Crystal; Symmetry; Case; Theory; Remark; Result
manganese nitride (Mn8N); #225; carbon on the nitrogen site (C_N), substituted fraction x = 1/4; DFT (PBEsol); doubtful; "electronic DOS in a window of about ±0.4 eV centered on the Fermi energy 1.047 states/eV per atom; spin polarisation near the Fermi level -12.72 %; net spin magnetization integrated over the cell 1.451 μ_B; largest on-site spin moment 2.034 μ_B"
CaBiO2I(100) slab; #107; d_slab = 4.0 Å; DFT (PBEsol); -; conduction band minimum below the vacuum level 3.2 eV
magnesium silver aluminum selenide (Mg2AgAlSe4); #121; (100) surface, d_slab = 14.9 Å; HSEsol; -; theoretical bandgap 1.9 eV
Cs2Ga2AsPO; #8; -; SevenNet-l3i5 (machine-learned potential); -; "aggregate shear-wave velocity VS 1.457 km/s; Debye temperature (elastic) 160.4 K"
Ba2HfZr2O8; C2/m; -; DFT (r2SCAN); -; Debye temperature (elastic) 347.6 K
aluminum sulfide (Al2S3); #109; neutral aluminum monovacancy (V_Al), simulation box of 40 atoms; PBEsol+SOC; -; "net spin magnetization integrated over the cell 1.001 μ_B; largest on-site spin moment 0.284 μ_B; max. abs. orbital moment on a single atom 0.000 μ_B"
calcium manganese iodide (Ca2MnI6); #148; two-dimensional crystal, 2 monolayers; DFT-LDA; -; theoretical bandgap 1.6 eV
Ba2Pt4Cu5Au intermetallic; #65; -; DFT (r2SCAN); -; theoretical bandgap 0.0 eV